## ZrHfSSe3 in No. 10
SG4 results
calculated largest Eg near the Fermi energy: 0.200 eV
calculated gap between the highest occupied and lowest unoccupied levels: 0.200 eV

## VNbO5 in No. 129, Va_O^0 (next to 1 Nb), 28-atom simulation cell
N12-SX results
calculated largest Eg near the Fermi energy: 3.079 eV
calculated gap between the highest occupied and lowest unoccupied levels: 0.000 eV

## CrV7 in No. 139, Ni_Cr, 1 out of 4
PBEsol results
DOS near EF (about ±0.4 eV): 1.365 states/eV per atom

## Li2TeI6 in No. 148
HSE06+D3 results
cell length a: 7.290 Å
length of lattice vector c: 21.03 Å
crystallographic density Dx: 4.647 g cm⁻³
average nearest-neighbor distance ⟨dNN⟩: 2.941 Å
mean interlayer distance: 7.009 Å

## (010)-oriented TiRb2Br4I2 surface in No. 12, 11.2 Å slab
r²SCAN results
IP: 6.3 eV

## (11-20)-oriented Ga2In3P4Sb surface in No. 160, 6.2 Å slab
HSE06 results
remark: doubtful: it includes the strain energy of another functional's geometry
surface energy per unit area: 0.6 J m⁻²

## NiSrSi in No. 129, Ni_i^0, 24-atom supercell, referenced to the pure elements
r²SCAN results
formation energy: 0.6 eV

## Rh3Ga, (111) film, about 13 Å thick, with Al for the outermost Ga
r²SCAN results
calculated electronic band gap: 0.0 eV

## Pd2CrO6, Cr_Pd^0 in a sheet, 27-atom simulation cell
PBEsol+U results
total spin magnetic moment of the cell: 8 μ_B
highest spin moment of any atom: 2.479 μ_B

## Sr2Ni2Pd4Sn in C2
optB86b-vdW results
DOS near EF (about ±0.4 eV): 0.648 states/eV per atom

## 2H-copper aluminum dioxide, P_O, 1 out of 16
AK13 results
total spin magnetic moment of the cell: 1 μ_B
highest spin moment of any atom: 0.311 μ_B

## Pt4Ru in No. 87
HSE06 results
DOS near EF (about ±0.4 eV): 0.904 states/eV per atom

## Cu5Pt7 in No. 99
HSE06 results
DOS near EF (about ±0.4 eV): 0.611 states/eV per atom

## cobalt monoboride (CoB) in No. 141, Fe_Co, 1 out of 16
PBEsol results
substitution energy: 0.0 eV

## WNb5 in No. 65, V_Nb^0 (next to 4 Nb and 4 W), 24-atom simulation cell
r2SCAN+SOC results
DOS near EF (about ±0.4 eV): 1.134 states/eV per atom

## TiZrCSe in No. 187, V_Se^0 (next to 6 Zr), 32-atom supercell, referenced to the pure elements
OFR2 results
remark: doubtful: it includes the strain energy of another functional's geometry
formation energy: 3.8 eV

## Hf2TiSiC4 in P3m1, In substituting for Ti, 1 in 4
TM results
total spin magnetic moment of the cell: 0.935 μ_B
highest spin moment of any atom: 0.085 μ_B

## TiZr2Pb3O9 in No. 156, V_Pb^0 (site 1 of 3), 30-atom simulation cell
HSE06 results
calculated largest Eg near the Fermi energy: 3.851 eV
calculated gap between the highest occupied and lowest unoccupied levels: 0.000 eV
total spin magnetic moment of the cell: 2 μ_B
highest spin moment of any atom: 0.256 μ_B

## TiHfTe4 in No. 10, Ta_Hf, 1 out of 4
HSE06+D3(BJ) results
substitution energy: 1.8 eV

## MoTa2HfC4 in No. 12
PBEsol results
DOS near EF (about ±0.2 eV): 0.389 states/eV per atom
GH: 206.0 GPa
E_Hill: 508.5 GPa
ν_VRH: 0.234
longitudinal sound speed in the polycrystalline material: 6.785 km/s
aggregate shear-wave velocity VS: 3.998 km/s

## bismuth sesquioxide (Bi2O3) in No. 60, (010) face, 7.8 Å slab
PBEsol results
surface energy per unit area: 0.3 J m⁻²

## (111)-oriented vacancy-ordered double perovskite rubidium hexachlorozirconate surface, 5.8 Å slab
BEEF-vdW results
remark: doubtful: it includes the strain energy of another functional's geometry
surface energy per unit area: 0.1 J m⁻²

## Sn3ZnZr5 in No. 193, Al_Zn, 1 out of 4
PBEsol results
substitution energy: -0.2 eV

## ScRb2CsF6 in No. 225
r²SCAN results
V/N: 22 Å³ per atom